Calculated properties

gas-phase reaction MoO2F → MoOF + O | r2SCAN-D4//PBE0-D3(BJ) (remark: not checked against measurements) | 298 K enthalpy of reaction: 632.7 kJ/mol
methylated a-SiO₂ representing SiOCH, with surface densities of 2.8 nm⁻² for Si-CH₃ and 1.4 nm⁻² for OH, reaction O-H* + Mo(NMe2)4 → O-Mo(NMe2)3* + HNMe2 (Mo(NMe2)4 = tetrakis(dimethylamido)molybdenum), 1.45 nm² supercell, gas pressure 10 Pa | transition-state theory on optB88-vdW//r2SCAN+rVV10 (remark: r2SCAN+rVV10 missed its lab check on sticking probabilities; its electronic state is in doubt; one patch of a glass that a learned potential made; the slab may have a lower form) | log10(k_rev/s⁻¹) at 250 °C: 11.9
a 4-atom Rh cluster on bare AlN(10-10), lowest form found, unreacted with the surface | r2SCAN+rVV10 (remark: this method missed its lab check; a larger cell may hold a lower, longer shape) | average adatom–adatom binding energy per atom of the cluster, isolated-adatom reference (positive = attractive): 0.71 eV | E_(N−1) + E_1 − E_N (adsorbed clusters and isolated adatom): 0.92 eV | formation energy per atom relative to the bulk metal: 1.71 eV | E_bind per atom, free-atom reference (positive = stable): 4.08 eV | E_frag (2 + 2 atoms, fragments adsorbed): 0.84 eV
gaseous Si5H12, name: neopentasilane | binary-encounter-Bethe (BEB) theory on Hartree-Fock orbitals with an ωB97M-V threshold (remark: not checked against measurements) | Maxwellian-averaged ionization rate coefficient at an electron temperature of 2 eV: 7.6e-16 m³/s | Maxwellian-averaged ionization rate coefficient at an electron temperature of 3 eV: 5.9e-15 m³/s | Maxwellian-averaged ionization rate coefficient at an electron temperature of 5 eV: 3.6e-14 m³/s | Maxwellian-averaged ionization rate coefficient at an electron temperature of 10 eV: 1.7e-13 m³/s
gaseous VI3⁺, doublet, cation of: vanadium triiodide | B2GP-PLYP-D3(BJ)//ωB97X-D3(BJ) (remark: spin-contaminated) | electronic energy of the quartet relative to the doublet: 1.34 eV
a-In–Ga–Zn–O with cation ratio In:Ga:Zn = 3:1:2, O atom (bonded to 1 Ga and 3 Zn; 3.46 Å from the defect) at an O vacancy (charge +2; the missing O was bonded to 1 In, 1 Ga and 2 Zn; nearest metals Zn at 2.6 Å, Zn at 2.9 Å, Ga at 3.1 Å, In at 3.1 Å and In at 3.4 Å) | r2SCAN meta-GGA (remark: such values missed their lab check; a learned potential made the glass; includes a lasting rearrangement of the glass) | ¹⁷O NMR quadrupolar coupling parameter C_Q: 3.46 MHz | η_Q: 0.33
a-In–Ga–Zn–O with cation ratio In:Ga:Zn = 1:1:2, Ga atom (bonded to 4 O; 3.94 Å from the defect) at an O vacancy holding one H (charge +1; as H on metal; the missing O was bonded to 1 In and 2 Zn; nearest metals Zn at 1.8 Å, Zn at 1.9 Å, In at 2.8 Å, Zn at 2.8 Å and Zn at 3.3 Å) | LAK on r2SCAN geometries (remark: such values missed their lab check; a learned potential made the glass) | ⁷¹Ga quadrupolar coupling constant C_Q: 7.8 MHz
otherwise H-passivated (111) surface of Si, band of the Si-H stretch of SiH bonded to two Cl and Si (one mode per cell) at the reacting site after the step SiH2Cl2(g) → SiHCl2* + H* (at two neighbouring top atoms (bare Si and bare Si)), in-plane cell area of 1.2 nm² | r2SCAN+rVV10 (remark: the product may have lower forms) | average interatomic distance in the bonds that stretch: 1.480 Å | Cartesian spring constant between the bonded atoms along the internuclear axis: 17.1 eV/Å²